Simulation summary

cluster of 5 Pd atoms on the bare (0001) surface of α-Al2O3, adsorbed without reacting with the surface
functional: rev-vdW-DF2
remark: the same calculation in r2SCAN+rVV10 missed its lab check; the flat form isn't level
energy of the heaped or upright form less the flat-lying form: -0.16 eV

asymmetric Σ75 CSL boundary (3 -4 0)/(2 -11 10) (52.2°) with H solute atoms in BCC Mo, lowest configuration found in the search, areal density 5.37 solute atoms/nm²
functional: RPBE
remark: not checked against measurements; a lower structure may exist
E_seg relative to the most stable site in bulk Mo, averaged per solute atom (negative if bound): -0.80 eV

gas-phase reaction Si(OCH3)3(CH2CH2CH3) + B(OH)(OSiH3)2 → Si(OCH3)2(CH2CH2CH3)(OB(OSiH3)2) + CH3OH, second reactant: a molecular model of boron's hydroxyl; surface modeled: silica
functional: r2SCAN-D4//ωB97X-D3(BJ)
remark: not checked against measurements
298 K activation enthalpy for the singlet channel measured from the separated-reactant asymptote: 74.3 kJ mol⁻¹

an isolated pair of neutral F and Pb atoms, lowest electronic state found, relative to the separate atoms
functional: scalar-relativistic MP2
remark: not checked against measurements
interatomic potential energy U(r) at r = 0.35 Å: 3116.2 eV
interatomic potential energy U(r) at r = 0.4 Å: 2188.9 eV
interatomic potential energy U(r) at r = 0.45 Å: 1578.6 eV
interatomic potential energy U(r) at r = 0.5 Å: 1157.0 eV
interatomic potential energy U(r) at r = 0.6 Å: 645.9 eV
interatomic potential energy U(r) at r = 0.7 Å: 377.6 eV